monoclinic TaNbTe$_4$Se$_4$ (#3) by PBEsol → mean distance from Te to its 5 nearest neighbours 2.968 Å, mean distance from Se to its 5 nearest neighbours 2.860 Å